HfSiC2 (space group Pmc21) / optB86b-vdW (remark: doubtful: it includes the strain energy of another functional's geometry) / E_f -0.19 eV atom⁻¹
Fe2CoNi2Ir7 (space group No. 65), 1/1 superlattice / hybrid DFT (HSE06) (remark: doubtful: it includes the strain energy of another functional's geometry) / E_f -0.08 eV atom⁻¹
ZnInPO (space group No. 26) / DFT (r2SCAN) / reflectance at 589 nm 26.24 % / n(589 nm) 2.989 / k at 589 nm 0.545 / n(193 nm) 1.929 / k at 193 nm 2.008
IrSnSe (space group P21/c) / hybrid DFT (HSE06) / average volume per atom 20.0 Å3/atom
CoNi (space group No. 129) / DFT (PBEsol) / average volume per atom 10.4 Å3/atom
TiCo2Rh (space group No. 123) / DFT (r2SCAN) / density of states within about 0.4 eV of the Fermi energy 1.122 states/eV per atom / G_VRH 127.6 GPa / Hill-averaged Young's modulus 325.4 GPa / second-order elastic constant C11 354.2 GPa / second-order elastic constant C12 196.1 GPa / second-order elastic constant C13 180.7 GPa
hafnium digermanide (HfGe2) (space group No. 63) / MS2 (remark: doubtful: it includes the strain energy of another functional's geometry) / E_f -0.54 eV atom⁻¹
Ta6AgAu (space group No. 123), 1/1 superlattice / rSCAN / density of states within about 0.4 eV of the Fermi energy 0.849 states/eV per atom
MgHgS2 (space group No. 122) / hybrid DFT (HSE06) / computed band gap 2.29 eV
Pd2CuNiIn4Bi2 (space group No. 156), 1/1 superlattice / DFT (r2SCAN) / density of states within about 0.4 eV of the Fermi energy 0.415 states/eV per atom
NaLiB2C2 (space group P-3m1), 3 + 3 superlattice / DFT (r2SCAN) / theoretical density 2.462 g/cm³ / avg. NN distance r_NN 1.899 Å / unit-cell edge length a 2.774 Å / c-axis length 22.95 Å / mean bond length at the Li site for 12-fold coordination 2.369 Å / mean bond length at the Na site for 12-fold coordination 2.624 Å
NiAu2Zn (space group No. 123) / PET-OMat-S (machine-learned potential) / average volume per atom 15.1 Å3/atom
CaTlSCl, sheet / HSE12s / computed minimum direct energy gap 3.920 eV
CsKBa2Sb2 (space group No. 187), 2/2 superlattice / PET-OMAD-S+D3(BJ) (machine-learned potential) / bulk elastic modulus 27 GPa
AlInSe2 (space group No. 123), 1/1 superlattice / DFT (r2SCAN) / density of states within about 0.4 eV of the Fermi energy 0.410 states/eV per atom
Ba2Au2GaSn (space group No. 14), 2/2 superlattice / DFT (r2SCAN) / mean bond length at the Sn site for 4-fold coordination 2.939 Å / mean bond length at the Ga site for 4-fold coordination 2.834 Å
W2HfVS8 (space group No. 25), 1/1 superlattice / r2SCAN+D3(BJ) / mean bond length at the Hf site for 6-fold coordination 2.498 Å
Sr2FeCuO4 (space group No. 38), 1/1 superlattice / DFT (r2SCAN) / average volume per atom 14.5 Å3/atom
AlGaTe3 (space group No. 44), 1/1 superlattice / PBE0 / optical absorption threshold at 10 per micron 3.605 eV / reflectance at 589 nm 19.91 % / n(589 nm) 2.611 / k at 589 nm 0.000 / n(193 nm) 2.452 / k at 193 nm 2.218
delafossite AgInO2 (space group R-3m) / hybrid DFT (HSE06) (remark: doubtful) / hole effective mass m_h* harmonically averaged over directions 1.291 mₑ
Ir3NiAu (space group No. 13), 2/2 superlattice / DFT (r2SCAN) / theoretical density 19.32 g/cm³ / avg. NN distance r_NN 2.643 Å / unit-cell edge length a 11.23 Å / lattice constant b 5.459 Å / c-axis length 4.717 Å / angle β between the conventional lattice vectors a and c 98.08 °
Pd5Pt5Ru2 (space group Pmma), 2 + 2 superlattice / DFT (r2SCAN) / average volume per atom 14.9 Å3/atom
CsScO2 (space group R-3m) / DFT (PBEsol) / hole effective mass m_h* harmonically averaged over directions 0.972 mₑ / G_VRH 57.82 GPa / Hill-averaged Young's modulus 146.1 GPa / second-order elastic constant C11 222.7 GPa / second-order elastic constant C12 67.74 GPa / second-order elastic constant C13 35.04 GPa
TiNbMoRu4Ag (space group P4mm), 2 + 2 superlattice / PET-MAD-S 1.6 (machine-learned potential) / G_VRH 89.23 GPa / Hill-averaged Young's modulus 232.8 GPa / Poisson's ratio (Voigt–Reuss–Hill average) 0.304 / longitudinal wave velocity of the polycrystalline aggregate 5.531 km s⁻¹ / aggregate shear-wave velocity V_S 2.934 km s⁻¹ / elastic Debye temperature θ_D 395.9 K
Zn4SSeTe2 (space group No. 82) / DFT (PBEsol) / CBM effective mass 0.10 mₑ
MnCoFe2Al8 (space group No. 123), 1/1 superlattice / hybrid DFT (HSE06) / average volume per atom 12.7 Å3/atom
YScN2 (space group P4/nmm), 2 + 2 superlattice / DFT (r2SCAN) / E_f -2.06 eV atom⁻¹
Ba8PbGeP2 (space group No. 123), 1/1 superlattice / DFT (PBEsol) / average volume per atom 39.8 Å3/atom
Nb2Fe (space group No. 139) / MS-B86bl / density of states within about 0.4 eV of the Fermi energy 0.839 states/eV per atom / near-E_F spin polarization 28.09 % / largest local magnetic moment (spin contribution) 1.633 μ_B
LuIrAl2 (space group No. 63) / MACE-MPA-0 (machine-learned potential) / E_f -0.86 eV atom⁻¹
Ga2AlBP3Sb (space group P3m1), 1 + 1 superlattice / vdW-DF3-opt1 / density of states within about 0.4 eV of the Fermi energy 0.154 states/eV per atom
NiAl2 (space group No. 225) / DFT (PBEsol) / Poisson's ratio (Voigt–Reuss–Hill average) 0.301 / longitudinal wave velocity of the polycrystalline aggregate 6.804 km s⁻¹ / aggregate shear-wave velocity V_S 3.631 km s⁻¹ / elastic Debye temperature θ_D 491.0 K